Calculated properties

| crystal | space group | theory | volume [Å³/atom] |
|---|---|---|---|
| KSn2Sb2 | #166 | r2SCAN+rVV10 | 33.2 |